Relaxed structures from a DFT study of interstitial C near the interface of SiO2 on Si3N4

They can include metastable forms and reference structures, such as a clean host or a free molecule. Learned potentials proposed many of the starting structures, and made any amorphous part.

A periodic cell (CH11N81O75Si97), relaxed in r2SCAN:
265
Lattice="11.3 0 0 0 11.3 0 0.0291 0.0511 25.4063" pbc="T T T"
O 6.261 10.155 0.13
Si 6.864 8.648 0.23
O 8.932 6.002 0.314
N 1.726 6.432 0.303
Si 3.218 9.691 0.301
O 10.393 10.724 0.294
N 10.692 7.941 0.406
O 0.751 3.54 0.799
O 5.076 5.872 0.787
N 4.171 8.313 0.822
N 1.656 9.257 0.836
Si 9.592 2.788 0.913
Si 1.466 2.061 1.019
Si 6.265 4.75 1.081
N 3.761 11.11 1.095
Si 3.583 3.858 1.339
Si 5.496 10.912 1.3
N 8.024 3.258 1.369
Si 9.916 6.727 1.359
C 10.907 3.952 1.492
N 6.262 1.032 1.656
O 2.888 2.42 1.679
Si 10.606 0.03 1.813
N 5.17 3.54 1.766
N 6.637 8.001 1.822
N 9.319 1.189 1.852
N 11.068 5.443 1.876
Si 1.505 6.103 1.927
N 0.675 1.077 2.136
Si 7.736 1.678 2.096
N 2.683 4.93 2.329
Si 5.023 8.401 2.369
N 7.091 5.36 2.508
Si 1.236 9.204 2.524
Si 5.487 2.144 2.77
N 10.96 9.922 2.766
N 5.19 10.035 2.809
N 9.156 7.166 2.893
H 10.203 9.265 2.928
Si 3.739 10.988 2.894
Si 7.905 3.946 2.995
Si 7.392 6.993 2.975
N 1.351 7.51 3.019
Si 10.933 4.388 3.363
N 7.01 2.526 3.521
H 3.674 6.814 3.476
N 2.341 10.156 3.483
N 4.306 1.216 3.669
N 4.41 7.471 3.691
Si 0.74 1.692 3.836
N 9.418 3.767 3.827
N 0.932 3.399 3.874
Si 2.401 4.239 3.876
H 9.762 1.864 4.094
N 10.492 1.246 4.425
Si 9.679 6.675 4.509
N 11.157 5.902 4.564
N 6.844 7.438 4.608
N 2.459 5.682 4.725
Si 1.304 6.863 4.704
N 1.969 1.102 4.907
N 3.474 3.512 4.998
Si 3.528 1.841 5.122
N 8.414 5.545 5.097
Si 1.884 10.678 5.088
H 7.452 2.423 5.244
Si 5.257 7.211 5.167
Si 9.023 4.024 5.525
N 0.321 10.372 5.667
Si 10.291 0.286 5.767
N 9.316 7.739 5.846
Si 7.808 6.854 5.928
N 8.086 2.69 6.014
Si 3.334 4.982 5.965
N 4.897 5.655 6.018
N 1.819 7.671 6.198
N 3.071 10.112 6.222
N 8.929 10.656 6.267
H 10.833 5.038 6.42
H 5.554 10.659 6.405
N 5.056 8.26 6.567
N 4.171 1.51 6.7
N 10.136 4.371 6.73
Si 3.338 8.492 6.787
Si 9.315 9.057 6.886
Si 4.281 11.101 6.964
N 10.745 0.836 7.3
N 2.285 5.147 7.367
Si 5.811 5.255 7.437
N 7.021 6.541 7.402
Si 0.363 10.619 7.375
Si 7.472 2.466 7.587
N 6.066 3.524 7.668
Si 1.809 6.768 7.733
N 7.707 9.135 7.738
Si 7.995 10.872 7.748
N 6.806 0.842 7.927
Si 6.333 8.118 7.859
N 10.768 9.269 7.957
N 1.637 0.188 8.147
Si 4.675 2.529 8.096
N 0.583 3.146 8.275
Si 10.248 3.791 8.293
N 3.148 7.666 8.317
Si 0.534 1.478 8.405
N 8.934 2.699 8.54
Si 1.961 4.047 8.635
N 4.221 10.813 8.694
N 4.905 5.533 8.845
N 3.268 3.07 8.892
N 0.57 6.921 8.946
Si 5.668 0.343 9.238
N 8.889 11.145 9.193
Si 0.24 8.582 9.308
Si 4.29 7.003 9.437
Si 2.602 10.943 9.437
N 5.612 8.133 9.466
Si 9.415 1.441 9.607
H 5.271 4.974 9.609
N 5.101 1.832 9.714
N 10.22 4.832 9.652
N 1.699 9.524 9.875
N 11.099 1.249 9.974
H 9.412 4.736 10.25
N 1.717 4.815 10.172
Si 0.252 5.722 10.229
N 6.476 10.624 10.301
Si 3.575 2.277 10.427
N 2.423 0.97 10.676
Si 8.061 11.154 10.683
Si 5.867 9.121 10.849
N 10.906 8.666 10.9
N 8.443 1.554 10.998
N 3.865 6.487 11.036
H 8.799 7.026 11.071
Si 0.661 0.844 11.379
Si 2.936 5.009 11.358
Si 1.177 9.195 11.474
N 3.686 3.465 11.716
Si 9.979 7.525 11.787
N 11.176 6.237 11.864
O 7.039 8.722 11.939
N 4.465 9.174 11.914
N 8.715 10.728 12.239
Si 3.769 7.633 12.321
N 0.953 10.66 12.287
N 2.041 8 12.412
Si 9.094 1.142 12.505
N 10.793 1.58 12.602
O 2.245 5.4 12.791
O 5.628 4.742 12.93
Si 1.163 6.599 12.953
Si 7.438 9.924 13.007
N 6.095 11.06 13.036
Si 4.552 3.536 13.255
N 9.633 8.156 13.341
Si 4.612 10.249 13.317
H 10.2 8.978 13.532
O 3.267 11.137 13.529
O 5.439 2.245 13.595
O 8.066 1.61 13.698
N 4.668 7.052 13.755
Si 1.708 10.74 13.811
Si 6.025 5.963 13.918
O 7.477 6.75 13.908
Si 6.524 1.137 13.967
Si 0.133 1.883 14.135
O 1.237 3.055 14.161
O 0.852 6.865 14.534
Si 8.43 7.944 14.538
O 0.91 0.549 14.64
O 3.63 3.744 14.619
O 1.543 9.414 14.689
N 7.576 9.439 14.657
N 4.85 9.551 14.903
O 10.293 2.221 15.208
Si 4.53 7.92 15.247
O 6.204 5.161 15.329
Si 2.271 3.282 15.406
O 6.395 0.528 15.481
Si 1.547 8.009 15.472
Si 6.293 10.186 15.639
O 3.068 7.615 15.848
O 9.134 7.781 15.982
O 2.448 1.865 16.233
O 5.662 7.415 16.323
O 1.534 4.352 16.434
Si 6.349 5.981 16.713
Si 10.264 2.008 16.804
O 10.518 5.792 16.825
O 0.825 8.233 16.891
O 8.769 1.561 17.148
Si 9.322 6.792 17.244
O 0.101 0.968 17.265
O 7.844 6.1 17.335
O 6.179 9.957 17.25
Si 1.708 0.898 17.366
Si 0.233 4.669 17.397
O 1.982 10.574 17.478
O 10.601 3.371 17.572
O 5.475 5.166 17.758
Si 1.226 9.257 18.098
O 4.693 2.817 18.347
Si 7.99 1.813 18.533
O 7.289 3.274 18.561
Si 5.852 10.79 18.608
O 4.395 0.182 18.72
O 6.858 0.719 18.701
O 2.277 1.583 18.725
Si 5.812 3.93 18.727
O 9.685 7.507 18.669
O 11.1 9.713 18.729
O 0.639 5.123 18.881
Si 3.847 1.661 19.109
O 2.103 8.407 19.193
Si 9.99 8.853 19.545
O 9.069 1.543 19.699
O 8.569 9.584 19.77
O 6.04 9.876 19.938
O 5.762 4.622 20.181
O 3.84 6.545 20.185
Si 0.782 4.969 20.483
Si 2.521 7.466 20.468
O 3.972 2.117 20.652
O 1.89 3.81 20.686
O 1.331 6.442 20.932
Si 7.382 9.879 20.851
Si 4.846 5.612 21.075
O 10.622 8.759 21.051
Si 9.001 1.022 21.23
O 10.704 4.523 21.268
O 7.699 0.058 21.485
Si 3.165 3.236 21.498
O 10.281 0.091 21.566
O 2.913 8.445 21.71
O 8.992 2.425 22.046
O 4.018 4.536 21.971
O 5.776 6.571 21.962
O 7.252 8.765 22.019
Si 10.869 9.988 22.114
O 1.152 10.268 22.347
Si 10.086 3.562 22.459
O 2.676 2.418 22.777
Si 6.794 7.443 22.854
Si 2.207 9.194 22.946
O 11.298 2.669 23.035
O 8.101 6.538 23.196
O 10.15 9.525 23.483
Si 1.445 2.893 23.685
O 9.377 4.408 23.654
O 1.526 4.584 23.661
O 1.269 8.132 23.753
O 3.687 6.528 24.028
O 3.239 9.794 24.056
Si 8.33 5.425 24.355
N 6.119 7.785 24.393
Si 2.548 5.469 24.561
O 1.583 1.756 24.865
O 6.943 4.796 24.938
H 9.947 2.318 24.993
Si 9.943 9.364 25.07
O 3.379 4.226 25.195
Si 4.737 7.116 25.151
Si 1.049 7.982 25.34
O 8.429 8.948 25.326

A periodic cell (CH11N81O75Si97, charge +2), relaxed in HSE06:
265
Lattice="11.3 0 0 0 11.3 0 0.0291 0.0511 25.4063" pbc="T T T"
O 6.045 10.179 0.047
O 8.52 6.33 0.06
Si 6.822 8.722 0.186
N 10.595 7.94 0.319
Si 3.124 9.645 0.3
O 10.545 10.699 0.264
N 1.684 6.449 0.424
Si 9.527 2.509 0.661
O 10.586 3.818 0.833
O 5.089 5.912 0.787
N 4.136 8.339 0.82
N 1.607 9.225 0.909
Si 2.103 1.295 1.039
Si 6.236 4.752 1.031
Si 9.701 6.707 1.077
N 3.486 11.274 1.092
C 10.708 5.047 1.208
Si 5.418 11.01 1.234
N 8.122 3.171 1.3
Si 3.613 3.869 1.366
N 6.283 1.04 1.643
N 5.205 3.524 1.744
N 9.383 1.104 1.774
O 2.876 2.48 1.78
N 6.614 8.046 1.792
Si 10.702 11.258 1.808
N 0.838 0.926 2.134
Si 7.796 1.638 2.089
Si 1.677 6.186 2.081
N 0.188 5.264 2.232
Si 5.01 8.421 2.347
N 2.827 4.96 2.385
N 7.161 5.32 2.394
Si 1.254 9.202 2.616
N 9.167 7.082 2.748
N 5.087 10.098 2.658
Si 5.559 2.171 2.78
N 10.957 9.862 2.788
Si 8.03 3.937 2.895
Si 7.383 6.967 2.9
H 10.204 9.191 2.888
Si 3.724 11.034 3.014
N 1.465 7.557 3.149
N 7.115 2.53 3.469
H 3.59 7.003 3.542
N 2.37 10.151 3.548
N 4.373 1.242 3.691
Si 11.096 4.473 3.735
N 4.427 7.538 3.7
Si 0.827 1.624 3.815
N 9.551 3.781 3.768
N 1.007 3.329 3.888
Si 2.483 4.203 3.888
H 9.873 1.895 4.093
N 10.555 1.194 4.354
Si 9.667 6.703 4.411
N 6.848 7.406 4.527
N 11.172 5.978 4.656
N 2.431 5.639 4.751
Si 1.365 6.897 4.805
N 2.051 1.076 4.909
N 3.533 3.513 5.029
N 8.431 5.539 4.983
Si 3.582 1.847 5.175
H 7.504 2.388 5.217
Si 5.281 7.217 5.166
Si 1.929 10.667 5.168
Si 9.02 4.037 5.504
Si 10.329 0.274 5.742
N 9.301 7.761 5.739
N 0.354 10.362 5.669
Si 7.82 6.843 5.853
N 8.123 2.683 5.977
Si 3.359 4.989 5.995
N 4.916 5.667 5.999
N 8.957 10.659 6.234
N 1.897 7.674 6.253
N 3.128 10.1 6.255
H 5.592 10.647 6.422
H 10.556 5.319 6.579
N 5.113 8.259 6.561
N 4.223 1.501 6.717
N 10.053 4.462 6.753
Si 3.409 8.492 6.841
Si 9.332 9.056 6.837
Si 4.329 11.098 6.999
N 10.765 0.843 7.268
N 7.066 6.527 7.334
N 2.338 5.155 7.388
Si 5.85 5.249 7.415
Si 0.359 10.616 7.388
Si 7.505 2.456 7.569
N 6.102 3.518 7.631
N 7.749 9.125 7.689
Si 8.029 10.867 7.739
Si 1.878 6.768 7.792
N 6.836 0.839 7.911
Si 6.392 8.1 7.851
N 10.773 9.242 7.92
N 1.652 0.193 8.116
Si 4.715 2.535 8.113
N 0.595 3.164 8.213
Si 10.26 3.801 8.293
Si 0.556 1.493 8.38
N 3.224 7.661 8.351
N 8.967 2.686 8.505
Si 1.979 4.042 8.636
N 4.244 10.816 8.711
N 4.978 5.522 8.834
N 3.29 3.064 8.88
N 0.603 6.921 8.94
Si 5.7 0.346 9.245
N 8.929 11.129 9.17
Si 0.243 8.579 9.295
Si 2.605 10.953 9.426
Si 4.37 6.983 9.456
N 5.694 8.108 9.455
Si 9.444 1.43 9.579
N 10.244 4.838 9.643
H 5.342 4.95 9.587
N 5.126 1.837 9.709
N 1.692 9.533 9.836
N 11.126 1.262 9.939
N 1.738 4.814 10.16
H 9.434 4.758 10.24
Si 0.277 5.724 10.232
N 6.521 10.612 10.27
Si 3.588 2.274 10.423
N 2.429 0.976 10.646
Si 8.101 11.145 10.67
Si 5.923 9.111 10.842
N 10.917 8.658 10.882
N 8.471 1.546 10.957
N 3.911 6.465 11.03
H 8.823 7.004 11.051
Si 0.672 0.847 11.358
Si 2.961 5.003 11.352
Si 1.19 9.194 11.448
N 3.686 3.453 11.707
Si 9.99 7.517 11.781
N 11.201 6.243 11.853
O 7.104 8.731 11.915
N 4.518 9.148 11.884
N 0.972 10.663 12.248
N 8.751 10.745 12.226
Si 3.797 7.624 12.308
N 2.071 8.002 12.367
Si 9.112 1.163 12.478
N 10.82 1.59 12.567
O 2.267 5.41 12.772
O 5.596 4.731 12.95
Si 1.192 6.612 12.936
Si 7.48 9.931 12.997
N 6.129 11.054 12.996
Si 4.531 3.519 13.265
N 9.622 8.145 13.327
Si 4.654 10.234 13.281
O 3.307 11.117 13.448
O 8.054 1.651 13.627
O 5.415 2.224 13.575
H 10.209 8.941 13.55
N 4.662 7.055 13.754
Si 1.753 10.749 13.761
Si 6.533 1.143 13.923
Si 6.007 5.954 13.928
O 7.455 6.74 13.902
Si 0.129 1.873 14.123
O 1.127 3.127 14.25
O 0.882 6.897 14.508
Si 8.413 7.931 14.522
O 1.006 0.593 14.579
O 3.583 3.709 14.606
O 1.569 9.435 14.646
N 7.587 9.442 14.643
N 4.872 9.558 14.871
O 10.22 2.035 15.158
Si 4.537 7.936 15.238
O 6.175 5.163 15.342
O 6.426 0.538 15.436
Si 2.23 3.313 15.438
Si 1.564 8.044 15.45
Si 6.303 10.205 15.612
O 3.077 7.656 15.85
O 9.107 7.768 15.966
O 2.397 1.909 16.281
O 5.669 7.431 16.313
O 1.564 4.417 16.473
Si 6.333 5.992 16.716
Si 10.215 1.984 16.763
O 10.541 5.856 16.865
O 0.817 8.286 16.851
O 8.726 1.595 17.186
Si 9.294 6.802 17.239
O 6.144 10.016 17.228
O 0.06 0.987 17.29
O 7.831 6.088 17.329
Si 1.665 0.933 17.399
O 10.561 3.403 17.397
Si 0.218 4.682 17.379
O 1.947 10.613 17.509
O 5.45 5.201 17.774
Si 1.167 9.296 18.076
O 4.625 2.88 18.458
Si 7.943 1.862 18.556
O 7.23 3.313 18.607
Si 5.812 10.838 18.587
O 4.363 0.237 18.733
O 6.831 0.75 18.728
O 9.615 7.533 18.667
O 11.03 9.738 18.688
O 2.224 1.608 18.768
Si 5.766 3.984 18.766
O 0.565 5.001 18.915
Si 3.787 1.69 19.161
O 1.99 8.431 19.205
Si 9.932 8.883 19.51
O 9.005 1.63 19.75
O 8.526 9.625 19.768
O 5.99 9.909 19.914
O 3.671 6.513 20.13
O 5.706 4.705 20.214
Si 2.386 7.461 20.444
Si 0.689 4.942 20.509
O 3.862 2.096 20.732
O 1.771 3.786 20.826
Si 7.326 9.915 20.82
O 1.201 6.437 20.923
Si 4.706 5.653 21.045
O 10.576 8.794 21.019
Si 8.946 1.046 21.246
O 10.623 4.514 21.329
O 7.656 0.071 21.502
O 10.242 0.129 21.565
Si 3.091 3.237 21.564
O 2.8 8.411 21.719
O 5.492 6.733 21.935
O 3.932 4.564 21.979
O 7.183 8.791 21.988
O 8.961 2.405 22.143
Si 10.798 10.01 22.079
O 1.072 10.262 22.399
Si 10.032 3.566 22.515
Si 6.648 7.473 22.749
O 2.651 2.479 22.918
O 7.832 6.377 22.948
Si 2.123 9.174 22.948
O 11.253 2.717 23.171
O 10.049 9.544 23.443
O 9.299 4.434 23.703
Si 1.406 2.947 23.793
O 1.241 8.114 23.817
O 1.417 4.618 23.871
O 3.631 6.555 24.094
O 3.138 9.819 24.08
Si 8.119 5.418 24.206
N 6.109 7.815 24.365
H 9.773 2.044 24.735
Si 2.517 5.504 24.659
O 6.845 4.664 24.89
Si 9.903 9.424 25.025
O 1.515 1.93 25.083
Si 4.738 7.146 25.142
O 3.365 4.247 25.242
Si 0.976 7.969 25.39
O 8.363 9.235 25.403

A periodic cell (CH11N81O75Si97, charge +2), relaxed in HSE06:
265
Lattice="11.3 0 0 0 11.3 0 0.0291 0.0511 25.4063" pbc="T T T"
O 8.369 9.03 0.012
O 6.128 10.2 0.077
Si 6.827 8.713 0.219
N 1.783 6.487 0.341
Si 3.129 9.675 0.28
O 10.54 10.636 0.269
O 9.003 5.885 0.358
N 10.662 7.9 0.392
Si 9.592 2.292 0.721
C 11.257 4.416 0.825
O 5.011 5.966 0.809
N 4.158 8.388 0.792
N 1.617 9.247 0.88
Si 2.082 1.279 1.022
Si 6.166 4.846 1.08
N 3.481 11.277 1.085
Si 5.405 11.012 1.225
N 8.216 3.094 1.277
O 10.792 3.328 1.311
Si 3.554 3.863 1.347
Si 9.932 6.705 1.367
N 6.213 1.084 1.599
N 9.288 0.92 1.796
O 2.855 2.461 1.776
N 5.155 3.583 1.765
N 6.613 8.031 1.816
Si 10.675 11.18 1.818
N 11.199 5.397 1.923
Si 1.607 6.179 1.966
N 0.788 0.907 2.099
Si 7.75 1.6 2.073
N 2.688 4.933 2.327
Si 5.003 8.425 2.34
N 7.149 5.326 2.423
Si 1.262 9.192 2.582
N 5.086 10.103 2.657
Si 5.515 2.196 2.76
Si 8.014 3.902 2.821
N 10.968 9.82 2.81
Si 7.386 6.973 2.947
N 9.166 7.148 2.868
H 10.218 9.162 2.978
Si 3.718 11.035 3.011
N 1.423 7.528 3.062
N 7.08 2.531 3.426
H 3.607 6.943 3.502
N 2.357 10.15 3.535
Si 10.962 4.563 3.55
N 4.348 1.249 3.687
N 0.89 3.415 3.745
N 4.401 7.536 3.681
Si 0.754 1.681 3.759
N 9.463 3.83 3.768
Si 2.386 4.234 3.863
H 9.802 1.926 4.093
N 10.501 1.238 4.342
Si 9.647 6.737 4.516
N 11.154 5.995 4.568
N 6.825 7.432 4.557
N 2.427 5.675 4.709
Si 1.346 6.911 4.743
N 1.985 1.126 4.849
N 3.441 3.53 4.991
Si 3.526 1.869 5.146
N 8.419 5.591 5.062
Si 1.875 10.71 5.133
H 7.429 2.446 5.218
Si 5.247 7.234 5.162
Si 8.986 4.061 5.494
Si 10.288 0.321 5.74
N 0.309 10.407 5.659
N 9.282 7.796 5.815
Si 7.786 6.888 5.906
N 8.063 2.724 5.971
Si 3.319 5.007 5.965
N 4.88 5.679 5.988
N 1.848 7.701 6.201
N 3.075 10.146 6.23
N 8.919 10.701 6.243
H 5.542 10.685 6.404
H 10.713 5.167 6.476
N 5.062 8.292 6.542
N 4.166 1.54 6.697
N 10.097 4.401 6.7
Si 3.356 8.529 6.805
Si 9.297 9.109 6.876
Si 4.279 11.137 6.983
N 10.737 0.885 7.264
N 2.282 5.177 7.352
Si 5.798 5.281 7.42
N 7.004 6.569 7.367
Si 0.328 10.658 7.377
Si 7.461 2.494 7.568
N 6.058 3.553 7.636
N 7.693 9.172 7.695
Si 7.977 10.913 7.734
Si 1.826 6.796 7.75
N 6.783 0.878 7.902
Si 6.331 8.148 7.853
N 10.745 9.294 7.932
N 1.619 0.221 8.117
Si 4.674 2.562 8.104
N 0.572 3.183 8.236
Si 10.236 3.815 8.273
N 3.167 7.693 8.313
Si 0.523 1.517 8.393
N 8.925 2.719 8.503
Si 1.95 4.075 8.626
N 4.204 10.846 8.693
N 4.905 5.556 8.825
N 3.257 3.098 8.874
N 0.566 6.954 8.917
Si 5.656 0.373 9.238
N 8.876 11.172 9.166
Si 0.225 8.611 9.291
Si 4.304 7.023 9.441
N 5.624 8.153 9.448
Si 2.573 10.979 9.423
Si 9.402 1.465 9.585
N 10.212 4.87 9.611
H 5.263 4.987 9.583
N 5.085 1.863 9.701
N 1.675 9.554 9.838
N 11.085 1.277 9.945
N 1.711 4.852 10.146
H 9.39 4.812 10.193
Si 0.245 5.753 10.209
N 6.473 10.645 10.272
Si 3.551 2.302 10.417
N 2.394 1.001 10.643
Si 8.055 11.177 10.67
Si 5.877 9.141 10.843
N 10.898 8.682 10.876
N 8.435 1.575 10.969
N 3.869 6.495 11.02
H 8.798 7.036 11.03
Si 2.928 5.027 11.346
Si 0.639 0.862 11.363
Si 1.17 9.212 11.45
N 3.657 3.477 11.702
N 11.171 6.263 11.834
Si 9.965 7.541 11.765
O 7.067 8.747 11.901
N 4.481 9.169 11.895
N 8.715 10.76 12.217
Si 3.769 7.639 12.31
N 0.951 10.679 12.251
N 2.041 8.018 12.375
Si 9.082 1.174 12.485
N 10.788 1.6 12.577
O 2.233 5.424 12.766
O 5.585 4.738 12.93
Si 1.157 6.625 12.929
Si 7.454 9.934 12.994
N 6.103 11.057 13.01
Si 4.517 3.529 13.256
N 9.602 8.166 13.311
Si 4.625 10.241 13.301
H 10.184 8.967 13.531
O 3.274 11.117 13.482
O 5.4 2.231 13.567
O 8.036 1.647 13.651
N 4.652 7.058 13.741
Si 1.716 10.747 13.775
Si 6.509 1.145 13.937
Si 6 5.959 13.909
O 7.446 6.748 13.879
Si 0.114 1.881 14.127
O 1.157 3.1 14.219
O 0.843 6.895 14.503
Si 8.406 7.93 14.513
O 0.951 0.578 14.593
O 3.584 3.72 14.608
N 7.576 9.438 14.64
O 1.523 9.431 14.658
N 4.857 9.551 14.882
O 10.234 2.102 15.184
Si 4.522 7.925 15.234
O 6.18 5.161 15.317
O 6.399 0.532 15.448
Si 2.235 3.287 15.43
Si 1.538 8.031 15.449
Si 6.294 10.195 15.615
O 3.055 7.64 15.823
O 9.115 7.736 15.946
O 2.417 1.873 16.258
O 5.639 7.406 16.316
O 1.54 4.365 16.474
Si 6.323 5.971 16.704
Si 10.24 1.958 16.785
O 10.518 5.794 16.865
O 0.828 8.247 16.873
O 8.759 1.511 17.177
Si 9.292 6.774 17.228
O 6.166 9.976 17.228
O 0.091 0.947 17.271
O 7.817 6.085 17.325
Si 1.696 0.891 17.383
Si 0.212 4.642 17.405
O 10.571 3.349 17.492
O 1.98 10.57 17.501
O 5.457 5.142 17.749
Si 1.229 9.245 18.095
O 4.665 2.811 18.425
Si 7.967 1.797 18.54
O 7.267 3.254 18.547
O 9.634 7.509 18.649
Si 5.838 10.776 18.6
O 4.386 0.167 18.746
O 6.846 0.699 18.735
O 2.262 1.564 18.749
Si 5.802 3.92 18.727
O 11.107 9.682 18.746
O 0.592 5.012 18.923
Si 3.825 1.633 19.147
O 2.1 8.376 19.192
Si 9.97 8.834 19.521
O 9.024 1.565 19.737
O 8.57 9.593 19.773
O 6.031 9.838 19.919
O 5.778 4.626 20.18
O 3.851 6.541 20.238
Si 0.766 4.921 20.513
Si 2.509 7.439 20.46
O 3.92 2.047 20.712
O 1.861 3.763 20.785
Si 7.366 9.857 20.83
O 1.33 6.402 20.922
O 10.585 8.716 21.043
Si 4.857 5.582 21.088
Si 8.964 0.99 21.236
O 10.701 4.491 21.343
Si 3.162 3.195 21.546
O 7.667 11.325 21.504
O 10.238 0.053 21.57
O 2.866 8.433 21.719
O 4.036 4.495 21.98
O 5.793 6.507 22.018
O 7.256 8.725 21.998
O 9.02 2.357 22.112
Si 10.808 9.945 22.088
O 1.082 10.253 22.362
Si 10.085 3.517 22.502
Si 6.812 7.421 22.846
O 2.7 2.424 22.885
Si 2.15 9.194 22.922
O 11.309 2.685 23.165
O 8.106 6.533 23.288
O 10.088 9.468 23.468
O 9.313 4.319 23.701
O 1.546 4.625 23.68
Si 1.469 2.949 23.753
O 1.251 8.137 23.78
O 3.685 6.556 24.022
O 3.15 9.848 24.062
Si 8.323 5.375 24.394
N 6.123 7.824 24.387
Si 2.556 5.504 24.571
H 9.868 1.946 24.758
O 6.915 4.807 25.006
Si 9.926 9.34 25.048
O 1.566 1.929 25.05
Si 4.726 7.181 25.113
O 3.364 4.243 25.215
Si 1.021 7.979 25.352
